DFT results

According to r²SCAN+U, SrCr2O4 (space group Pnma) has a largest atom-resolved magnetic moment of 2.46 μ_B, a magnetization of 0.00 T and an energy of the lowest non-ferromagnetic order relative to the ferromagnetic state of -6 meV per magnetic atom.
According to hybrid DFT (HSE06), rhombohedral Ni3BeO4 (space group R3m) has a largest atom-resolved magnetic moment of 1.67 μ_B, a magnetization of 0.00 T and an energy of the lowest non-ferromagnetic order relative to the ferromagnetic state of -61 meV per magnetic atom.
At the DFT (r2SCAN) level, Cd6BeCoCr16S32 (space group R3m) shows a largest atom-resolved magnetic moment of 2.81 μ_B, a magnetization of 0.50 T and an energy of the lowest non-ferromagnetic order relative to the ferromagnetic state of -10 meV per magnetic atom.
According to DFT (r2SCAN), tetragonal Zn2PdCo (space group P4/mmm) has a largest atom-resolved magnetic moment of 1.65 μ_B, a magnetization of 0.34 T, a spin polarization ratio at the Fermi energy (absolute value) of 16 % and an energy of the lowest non-ferromagnetic order relative to the ferromagnetic state of 31 meV per magnetic atom.
According to DFT (r2SCAN), tetragonal Zr2YSe (space group P4/nmm) has a largest atom-resolved magnetic moment of 0.46 μ_B, a magnetization of 0.00 T, a spin polarization ratio at the Fermi energy (absolute value) of 0.00 % and an energy of the lowest non-ferromagnetic order relative to the ferromagnetic state of -15 meV per magnetic atom.
According to DFT (r2SCAN), orthorhombic Be3Mn (space group Pmm2) has a largest atom-resolved magnetic moment of 3.01 μ_B, a magnetization of 0.00 T, a spin polarization ratio at the Fermi energy (absolute value) of 0.00 % and an energy of the lowest non-ferromagnetic order relative to the ferromagnetic state of -137 meV per magnetic atom.
According to DFT (r2SCAN), triclinic Cu5O4F (space group P-1) has a largest atom-resolved magnetic moment of 0.64 μ_B, a magnetization of 0.00 T and an energy of the lowest non-ferromagnetic order relative to the ferromagnetic state of -31 meV per magnetic atom.
According to DFT (r2SCAN), GeRuO4 (space group P21/c) has a largest atom-resolved magnetic moment of 0.99 μ_B, a magnetization of 0.00 T and an energy of the lowest non-ferromagnetic order relative to the ferromagnetic state of -185.3 meV per magnetic atom.